First-principles data

Task: estimate the r²SCAN result for CdZn2S3 in P3m1 (-2.4% uniaxial strain along [1-100]).
Answer: volume 21.2 Å³/atom

Task: estimate the PET-MAD-S 1.6 (machine-learned potential) result for a 2D sheet of scandium(III) telluride (Sc₂Te₃) (uniaxial Δa/a_0 = +2%, with a the shortest lattice vector) (remark: without LO-TO splitting).
Answer: top optical phonon 246 cm-1

Task: estimate the LDA result for Sr3Si2Sb4 in C2/c (remark: doubtful).
Answer: mean electron mass 0.47 m_e

Q: What does WC give for Cs2LiGaH4F2 in C2/m?
A: The calculated smallest direct gap is 2.423 eV.